Simulation summary

crystal  symmetry  system  theory  remark  result
Bi1 Ti7  I4/mmm, No. 139  +3% equibiaxial strain in (110)  rVV10  doubtful: the average over energy may be far from the value at the Fermi level itself, and can even change the other way  DOS near E_F (about ±0.2 eV) 1.396 states/eV per atom
PdIn5  P4/mmm  -1.5% uniaxial strain along [110]  OFR2  -  DOS near E_F (about ±0.2 eV) 0.386 states/eV per atom
purple gold (AuAl2)  -  +1% equibiaxial strain in (111)  BEEF-vdW  -  DOS near E_F (about ±0.2 eV) 0.312 states/eV per atom; mean Fermi velocity ⟨v_F⟩ 10.74 10⁵ m/s; elastic strain energy 1.432 meV/atom; mean in-plane normal stress in the tension-positive convention 1.486 GPa
VNb2Cr2N5  Imm2  -  HSE06  -  DOS near E_F (about ±0.2 eV) 0.252 states/eV per atom; spin polarization near the Fermi level -36.66 %; largest on-site spin moment 2.457 Bohr magnetons